Compound; Case; Theory; Remark; Result
Si(100)-(2×1) with the dangling bond of every dimer atom saturated by one H; "Si atom (in Cl2HSi; bonded to H and 2 Cl, and to Si of the surface) of the adsorbed product of the step Si-H* + SiHCl3 → Si-SiHCl2* + HCl, surface concentration Γ = 0.85 nm⁻²"; r2SCAN ΔSCF on r2SCAN+rVV10 geometries; "not checked against measurements; the product may have lower forms"; "Si 2p3/2 BE relative to that of Si coordinated to H and 3 Cl in SiHCl3 vapor -3.14 eV; initial-state part of the Si 2p3/2 shift (relative to Si bonded to H and 3 Cl in gaseous SiHCl3) -1.03 eV; final-state (screening) part of the Si 2p3/2 shift (relative to Si bonded to H and 3 Cl in gaseous SiHCl3) -2.11 eV"
Ir(111)-(2×2) with 0.25 ML of O in fcc sites; "Si atom (in Cl3Si; bonded to 3 Cl, and to O of the surface) of reacted Si2Cl6 (split into Cl2Si (on Ir and O), Cl3OSi (with O from the slab, on Ir) and Cl (on Ir)), surface concentration Γ = 0.98 nm⁻²"; PBEsol ΔSCF on r2SCAN+rVV10 geometries; "not checked against measurements; other products may be lower"; Si 2p3/2 binding energy shift with respect to Si bound to 3 Cl and another Si in gaseous Si2Cl6 (adsorbate-free surface's work function added) -0.47 eV
α-cristobalite SiO2(101) with 4.9 single silanols per nm²; "Si atom (in a molecule with no bond to the surface; bonded to 3 H and N) of intact adsorbed SiH3(NiPr2), coverage 0.61 per nm²"; PBEsol ΔSCF on r2SCAN+rVV10 geometries; not checked against measurements; Si 2p3/2 core-electron binding energy shift (ΔCEBE) relative to Si attached to 3 H and N in an isolated SiH3(NiPr2) molecule 0.30 eV
a-InGaZnO4 with OH coverage of 6.9 nm⁻²; "Si atom (in C3H9Si; bonded to 3 C, and to O of the surface) of the adsorbed product of the step O-H* + SiMe3(NMe2) → O-SiMe3* + HNMe2, surface concentration Γ = 0.86 nm⁻²"; PBEsol ΔSCF on r2SCAN+rVV10 geometries; "not checked against measurements; one small patch, and a learned potential made the glass; the surface is metastable, as it has a lower form; the product may have lower forms"; Si 2p3/2 BE shift relative to gas-phase TMSDMA (Si bonded to N and 3 C) -0.77 eV
(0001) face of beta-Si3N4 bearing 6.0 NH2 and 6.0 NH species per square nanometre; Si atom (bonded to 2 F, and to N of the surface) of intact adsorbed SiF2, surface concentration Γ = 0.67 nm⁻²; HSE06 ΔSCF on r2SCAN+rVV10 geometries; "not checked against measurements; at best metastable, as a reacted form is lower"; Si 2p3/2 binding energy shift relative to Si bonded to 2 F in gas-phase SiF2 -4.88 eV
a-HfO2 with OH coverage of 6.7 nm⁻²; Si atom (bonded to 4 O, and to O of the surface) of intact adsorbed Si(OEt)4, surface concentration Γ = 0.84 nm⁻²; r2SCAN ΔSCF on r2SCAN+rVV10 geometries; "not checked against measurements; one small patch, and a learned potential made the glass; a bond of the surface opens"; "core-level Si 2p3/2 binding-energy shift (relative to Si bonded to 4 O in gaseous Si(OEt)4) 0.10 eV; initial-state part of the Si 2p3/2 shift (relative to Si bonded to 4 O in gaseous Si(OEt)4) 1.30 eV; final-state (screening) part of the Si 2p3/2 shift (relative to Si bonded to 4 O in gaseous Si(OEt)4) -1.20 eV"
bare Ge(100) p(2×2) surface with tilted dimers; "Si atom (in H2ISi; bonded to 2 H and I, and to Ge of the surface) of reacted SiH2I2 (split into H2ISi (on Ge) and I (on Ge)), surface concentration Γ = 0.78 nm⁻²"; HSE06 ΔSCF on r2SCAN+rVV10 geometries; "not checked against measurements; other products may be lower; less sure, as electrons probably drifted into a level that the hole pulls down"; Si 2p3/2 core-level shift relative to Si bonded to 2 H and 2 I in gas-phase SiH2I2 -2.41 eV
bare Rh(111) surface; Si atom (bonded to 4 Cl) of intact adsorbed SiCl4, surface concentration Γ = 1.01 nm⁻²; PBEsol ΔSCF on r2SCAN+rVV10 geometries; "not checked against measurements; at best metastable, as a reacted form is lower"; Si 2p3/2 binding energy shift relative to Si bonded to 4 Cl in gas-phase SiCl4, with the work function of the adsorbate-free surface added -1.58 eV
bare α-Al2O3(0001); Si atom (bonded to H and 3 Cl, and to O of the surface) of intact adsorbed SiHCl3, coverage 0.73 per nm²; r2SCAN ΔSCF on r2SCAN+rVV10 geometries; "not checked against measurements; at best metastable, as a reacted form is lower; a bond of the surface opens"; "Si 2p3/2 BE relative to that of Si coordinated to H and 3 Cl in SiHCl3 vapor -0.76 eV; initial-state part of the Si 2p3/2 shift (relative to Si bonded to H and 3 Cl in gaseous SiHCl3) 0.44 eV; final-state (screening) part of the Si 2p3/2 shift (relative to Si bonded to H and 3 Cl in gaseous SiHCl3) -1.20 eV"
bare Cu(111); "Si atom (in Cl5Si2; bonded to 2 Cl and Si, and to 3 Cu of the surface) of reacted Si2Cl6 (split into Cl5Si2 (on Cu) and Cl (on Cu)), coverage 1.14 per nm²"; PBEsol ΔSCF on r2SCAN+rVV10 geometries; "not checked against measurements; other products may be lower"; Si 2p3/2 binding energy shift with respect to Si bound to 3 Cl and another Si in gaseous Si2Cl6 (adsorbate-free surface's work function added) -3.15 eV
Mo(110)-(2×1) with 0.5 ML of O in threefold hollow sites; "Si atom (in Cl2HSi; bonded to H and 2 Cl, and to O of the surface) of reacted SiHCl3 (split into Cl2HSi (on O) and Cl (on Mo)), surface concentration Γ = 0.89 nm⁻²"; PBEsol ΔSCF on r2SCAN+rVV10 geometries; "not checked against measurements; other products may be lower"; Si 2p3/2 core-level shift relative to Si bonded to H and 3 Cl in gas-phase SiHCl3, with the work function of the adsorbate-free surface added -1.59 eV
AlN(0001), with NH2 on three in four of the top Al atoms and NH3 on the rest; "Si atom (in Cl5Si2; bonded to 2 Cl and Si, and to N of the surface) of reacted Si2Cl6 (split into Cl5H2NSi2 (with NH2 from the slab, with no bond to the surface) and Cl (on Al)), coverage 1.00 per nm²"; r2SCAN ΔSCF on r2SCAN+rVV10 geometries; "not checked against measurements; the slab has an unscreened polarization field; other products may be lower"; "ΔEB(Si 2p3/2) relative to Si coordinated by 3 Cl and one Si in Si2Cl6 gas -2.42 eV; initial-state contribution to the Si 2p3/2 core-level shift relative to Si bonded to 3 Cl and Si in gas-phase Si2Cl6 -1.69 eV; final-state contribution to the Si 2p3/2 core-level shift relative to Si bonded to 3 Cl and Si in gas-phase Si2Cl6 -0.73 eV"
clean (001) face of TiSi2 in the C54 structure; "Si atom (in C3H9Si; bonded to 3 C, and to Si of the surface) of reacted SiHMe3 (split into C3H9Si (on Si and Ti) and H (on Si and Ti)), surface concentration Γ = 0.64 nm⁻²"; PBEsol ΔSCF on r2SCAN+rVV10 geometries; "not checked against measurements; the thin slab distorts; the surface is metastable, as it has a lower form; other products may be lower"; core-level Si 2p3/2 binding-energy shift (relative to Si bonded to H and 3 C in gaseous SiHMe3, after adding the adsorbate-free surface's work function) -1.95 eV
TiN(100) (clean surface); "Si atom (in ClH2Si; bonded to 2 H and Cl, and to Ti of the surface) of reacted SiH2Cl2 (split into ClH2Si (on Ti) and Cl (on Ti)), surface concentration Γ = 0.86 nm⁻²"; r2SCAN ΔSCF on r2SCAN+rVV10 geometries; "not checked against measurements; other products may be lower"; "ΔBE(Si 2p3/2) vs. Si bonded to 2 H and 2 Cl in SiH2Cl2(g) after adding Φ of the adsorbate-free surface -5.94 eV; Si 2p3/2 core-level shift excluding final-state screening (vs. Si coordinated to 2 H and 2 Cl in SiH2Cl2 gas, adsorbate-free substrate work function added) -3.26 eV; final-state (screening) part of the Si 2p3/2 shift (relative to Si bonded to 2 H and 2 Cl in gaseous SiH2Cl2, after adding the adsorbate-free surface's work function) -2.68 eV"
bare RuAl(110); "Si atom (in F3Si; bonded to 3 F, and to Ru of the surface) of reacted SiF4 (split into F3Si (on Ru) and F (on Al and Ru)), coverage 1.00 per nm²"; r2SCAN ΔSCF on r2SCAN+rVV10 geometries; "not checked against measurements; other products may be lower"; "Si 2p3/2 binding energy shift relative to Si bonded to 4 F in gas-phase SiF4, with the work function of the adsorbate-free surface added -5.77 eV; initial-state Si 2p3/2 CLS vs Si bonded to 4 F in SiF4(g), after adding Φ of the adsorbate-free surface -1.89 eV; screening contribution ΔE_scr to the Si 2p3/2 XPS shift from Si with 4 F nearest neighbours in SiF4 vapour, after adding the surface's pre-adsorption work function -3.88 eV"
hydroxylated monoclinic ZrO2(-111) surface (4.5 bridging OH/nm²); Si atom (bonded to 3 C and Cl) of intact adsorbed SiMe3Cl, surface concentration Γ = 0.75 nm⁻²; r2SCAN ΔSCF on r2SCAN+rVV10 geometries; "not checked against measurements; at best metastable, as a reacted form is lower"; "Si 2p3/2 core-level shift with respect to Si bound to 3 C and Cl in gaseous trimethylchlorosilane -0.48 eV; initial-state part of the Si 2p3/2 shift (relative to Si bonded to 3 C and Cl in gaseous SiMe3Cl) 0.54 eV; final-state (screening) part of the Si 2p3/2 shift (relative to Si bonded to 3 C and Cl in gaseous SiMe3Cl) -1.02 eV"
clean CoSi2(111) surface with Si–Co–Si trilayer termination; "Si atom (in Cl2Si; bonded to 2 Cl, and to Co of the surface) of reacted SiCl4 (split into Cl2Si (on Co) and 2 × Cl (on Co and Si)), surface concentration Γ = 0.91 nm⁻²"; PBEsol ΔSCF on r2SCAN+rVV10 geometries; "not checked against measurements; other products may be lower"; Si 2p3/2 binding energy shift relative to Si bonded to 4 Cl in gas-phase SiCl4, with the work function of the adsorbate-free surface added -3.62 eV
NiAl(110) (clean surface); Si atom (bonded to 2 N and 2 C) of intact adsorbed SiMe2(NMe2)2, surface concentration Γ = 1.08 nm⁻²; RPBE ΔSCF on r2SCAN+rVV10 geometries; "not checked against measurements; the hole is probably overscreened in this small cell"; core-level Si 2p3/2 binding-energy shift (relative to Si bonded to 2 N and 2 C in gaseous SiMe2(NMe2)2, after adding the adsorbate-free surface's work function) 0.97 eV
MgO(100) (clean surface); Si atom (bonded to 3 C and Cl) of intact adsorbed SiMe3Cl, surface concentration Γ = 0.71 nm⁻²; PBEsol ΔSCF on r2SCAN+rVV10 geometries; "not checked against measurements; at best metastable, as a reacted form is lower"; Si 2p3/2 core-level shift with respect to Si bound to 3 C and Cl in gaseous trimethylchlorosilane -0.52 eV
bare Si0.5Ge0.5(100), with buckled dimers (p(2×2)); "Si atom (in Cl2HSi; bonded to H and 2 Cl, and to Ge of the surface) of reacted SiHCl3 (split into Cl2HSi (on Ge) and Cl (on Si)), coverage 0.82 per nm²"; r2SCAN ΔSCF on r2SCAN+rVV10 geometries; "not checked against measurements; one random arrangement of the alloy; other products may be lower"; "Si 2p3/2 BE relative to that of Si coordinated to H and 3 Cl in SiHCl3 vapor -2.84 eV; initial-state part of the Si 2p3/2 shift (relative to Si bonded to H and 3 Cl in gaseous SiHCl3) -0.55 eV; final-state (screening) part of the Si 2p3/2 shift (relative to Si bonded to H and 3 Cl in gaseous SiHCl3) -2.29 eV"
clean cubic TaN(100) in a distorted geometry; "Si atom (in Cl2HSi; bonded to H and 2 Cl, and to Ta of the surface) of reacted SiHCl3 (split into Cl2HSi (on Ta) and Cl (on Ta)), surface concentration Γ = 0.65 nm⁻²"; RPBE ΔSCF on r2SCAN+rVV10 geometries; "not checked against measurements; the thin slab distorts; the surface is metastable, as it has a lower form; the slab is probably too thin, so it may be 0.4 eV off; other products may be lower"; Si 2p3/2 core-level shift relative to Si bonded to H and 3 Cl in gas-phase SiHCl3, with the work function of the adsorbate-free surface added -4.77 eV
bare Ru(0001) surface; "Si atom (in SiH; bonded to H, and to 3 Ru of the surface) of reacted SiH4 (split into SiH (on Ru) and 3 × H (on Ru)), surface concentration Γ = 0.99 nm⁻²"; RPBE ΔSCF on r2SCAN+rVV10 geometries; "not checked against measurements; other products may be lower"; Si 2p3/2 binding energy shift relative to Si bonded to 4 H in gas-phase SiH4, with the work function of the adsorbate-free surface added -2.99 eV
bare (010) surface of NiSi (space group Pnma, b < a and b < c); "Si atom (in Cl2HSi; bonded to H and 2 Cl, and to Si of the surface) of reacted SiHCl3 (split into Cl2HSi (on Ni and Si) and Cl (on Si)), surface concentration Γ = 0.89 nm⁻²"; PBEsol ΔSCF on r2SCAN+rVV10 geometries; "not checked against measurements; the thin slab distorts; the surface is metastable, as it has a lower form; other products may be lower"; Si 2p3/2 core-level shift relative to Si bonded to H and 3 Cl in gas-phase SiHCl3, with the work function of the adsorbate-free surface added -3.31 eV